compound & system & functional & remark & result \\
\hline
gaseous BCl2(NiPr2) & name: dichloro(diisopropylamino)borane & binary-encounter-Bethe (BEB) theory on G0W0 levels//ωB97X-D3(BJ) & this method missed its lab check & maximum total electron ionization cross section σ_max 28.0 Å² \\
gaseous ZnEt2(NH3) & name: amminediethylzinc & binary-encounter-Bethe (BEB) theory on G0W0 levels//ωB97X-D3(BJ) & this method missed its lab check & maximum total electron ionization cross section σ_max 19.2 Å² \\
gaseous W(CO)5(PMe3) & name: pentacarbonyl(trimethylphosphine)tungsten & binary-encounter-Bethe (BEB) theory on Hartree-Fock orbitals with an ωB97M-V threshold & not checked against measurements & maximum total electron ionization cross section σ_max 29.9 Å²; peak position of the electron-impact ionization cross section 82 eV \\
gaseous FeCp(OH) & name: (cyclopentadienyl)(hydroxo)iron & binary-encounter-Bethe (BEB) theory on G0W0 levels//ωB97X-D3(BJ) & not checked against measurements & maximum total electron ionization cross section σ_max 17.5 Å²; peak position of the electron-impact ionization cross section 82 eV \\
gaseous NbF4(NHtBu) & name: (tert-butylamido)tetrafluoroniobium & binary-encounter-Bethe (BEB) theory on G0W0 levels//ωB97X-D3(BJ) & not checked against measurements & maximum total electron ionization cross section σ_max 21.6 Å²; peak position of the electron-impact ionization cross section 91 eV \\
gaseous GaMe(NH2)2 & name: diamido(methyl)gallium & binary-encounter-Bethe (BEB) theory on Hartree-Fock orbitals with an ωB97M-V threshold & this method missed its lab check & maximum total electron ionization cross section σ_max 11.0 Å² \\
gaseous AlF3(NHMe2) & name: (dimethylamine)trifluoroaluminium & binary-encounter-Bethe (BEB) theory on G0W0 levels//ωB97X-D3(BJ) & this method missed its lab check & maximum total electron ionization cross section σ_max 13.4 Å² \\
gaseous RuCp2 & name: bis(cyclopentadienyl)ruthenium & binary-encounter-Bethe (BEB) theory on G0W0 levels//ωB97X-D3(BJ) & not checked against measurements & maximum total electron ionization cross section σ_max 32.2 Å²; peak position of the electron-impact ionization cross section 70 eV \\
gaseous SiH2(NMe3) & name: dihydrido(trimethylamine)silicon & binary-encounter-Bethe (BEB) theory on G0W0 levels//ωB97X-D3(BJ) & this method missed its lab check & maximum total electron ionization cross section σ_max 16.5 Å² \\
gaseous BiCl3 & name: bismuth trichloride & binary-encounter-Bethe (BEB) theory on G0W0 levels//ωB97X-D3(BJ) & this method missed its lab check & maximum total electron ionization cross section σ_max 14.9 Å² \\
gaseous Co(CO)2(NO)(NMe3) & name: dicarbonyl(nitrosyl)(trimethylamine)cobalt & binary-encounter-Bethe (BEB) theory on G0W0 levels//ωB97X-D3(BJ) & not checked against measurements; spin-contaminated & maximum total electron ionization cross section σ_max 24.8 Å²; peak position of the electron-impact ionization cross section 90 eV \\
gaseous FeCl(CO) & name: carbonylchloroiron & binary-encounter-Bethe (BEB) theory on G0W0 levels//ωB97X-D3(BJ) & not checked against measurements & maximum total electron ionization cross section σ_max 10.2 Å²; peak position of the electron-impact ionization cross section 89 eV \\